DFT results

formula	symmetry	case	functional	remark	result
FeCo2	C2/m, #12	under biaxial strain of +1.5% in the (001) plane	DFT (PBEsol)	-	first-shell Fe bond distance (max.) 2.560 angstrom; strain perpendicular to the (001) plane -1.773 %
westerveldite (iron arsenide)	-	P = 5 GPa	DFT (PBE)	-	first-shell Fe bond distance (max.) 2.468 angstrom; relative volume change -3.225 %
FeCo3	Cmmm	+0.75% uniaxial strain along [001]	DFT (PBEsol)	-	first-shell Fe bond distance (max.) 2.499 angstrom; average Poisson strain -0.224 %
Fe3CoPt4Ni4	Pmm2, #25	-	DFT (PBE)	-	first-shell Fe bond distance (max.) 2.720 angstrom
iron monoboride (FeB)	Pnma, #62	-	DFT (PBEsol)	-	first-shell Fe bond distance (max.) 2.127 angstrom
Mn2FeNi3	Pmmm, #47	[100] axis strained uniaxially by -1%	DFT (PBEsol)	-	first-shell Fe bond distance (max.) 2.482 angstrom
FeCoNi	Imm2	+2% biaxial strain in the (001) plane	DFT (PBE)	-	first-shell Fe bond distance (max.) 2.550 angstrom; strain perpendicular to the (001) plane -1.277 %
Mn5FeSn2	Amm2, #38	under biaxial strain of +1.2% in the (010) plane	DFT (PBE)	-	first-shell Fe bond distance (max.) 3.036 angstrom; strain perpendicular to the (010) plane -0.853 %
FeCoB2	Pmn21, #31	-	DFT (PBEsol)	-	first-shell Fe bond distance (max.) 2.129 angstrom
CFTS (Cu2FeSnS4)	Fmm2, #42	under biaxial strain of +3% in the (001) plane	DFT (PBE)	-	first-shell Fe bond distance (max.) 2.309 angstrom; strain perpendicular to the (001) plane -3.780 %
FeNiSi2	P21, #4	under biaxial strain of -3% in the (001) plane	DFT (PBE)	-	first-shell Fe bond distance (max.) 2.848 angstrom; strain perpendicular to the (001) plane 2.783 %
MnFe2Co2	Fmmm, #69	under biaxial strain of +0.75% in the (001) plane	DFT (PBEsol)	-	first-shell Fe bond distance (max.) 2.438 angstrom; strain perpendicular to the (001) plane -0.540 %
MnFeCo2	P2/m	+2% uniaxial strain along [100]	DFT (PBE)	-	first-shell Fe bond distance (max.) 2.525 angstrom; average Poisson strain -0.444 %
Fe2PtNi	Pmm2, #25	-	DFT (PBEsol)	-	first-shell Fe bond distance (max.) 2.678 angstrom
Fe2InP	P21	-1.6% biaxial strain in the (100) plane	DFT (PBEsol)	-	first-shell Fe bond distance (max.) 2.272 angstrom; strain perpendicular to the (100) plane 1.732 %
Fe2CoPd	Cmmm, #65	-	DFT (PBEsol)	-	first-shell Fe bond distance (max.) 2.763 angstrom
Fe3Co2	Fmmm	-1% biaxial strain in the (100) plane	DFT (PBEsol)	-	first-shell Fe bond distance (max.) 2.431 angstrom; strain perpendicular to the (100) plane 1.323 %
MnFe3	C2/m, #12	under biaxial strain of +2% in the (001) plane	DFT (PBE)	doubtful	first-shell Fe bond distance (max.) 2.567 angstrom; strain perpendicular to the (001) plane -1.011 %
Mn3Fe3Ga2	C2/m, #12	under biaxial strain of +2.4% in the (010) plane	DFT (PBEsol)	-	first-shell Fe bond distance (max.) 2.623 angstrom; strain perpendicular to the (010) plane -4.030 %
ZrTi2FeNi2	P21/m, #11	under biaxial strain of +2% in the (001) plane	DFT (PBEsol)	-	first-shell Fe bond distance (max.) 3.055 angstrom; strain perpendicular to the (001) plane -2.120 %
CsFeS2	Immm, #71	under biaxial strain of +1.5% in the (001) plane	DFT (PBE)	-	first-shell Fe bond distance (max.) 2.232 angstrom; strain perpendicular to the (001) plane -1.112 %
Cr3Fe3GaBi	Pm, #6	[100] axis strained uniaxially by -1.5%	DFT (PBEsol)	doubtful	first-shell Fe bond distance (max.) 3.063 angstrom; average Poisson strain 0.772 %
Fe2BSb	P21	+1.5% biaxial strain in the (001) plane	DFT (PBE)	-	first-shell Fe bond distance (max.) 2.204 angstrom; strain perpendicular to the (001) plane -1.549 %
iron(III) tantalate (FeTaO4)	F222, #22	-	DFT (PBEsol)	-	first-shell Fe bond distance (max.) 2.111 angstrom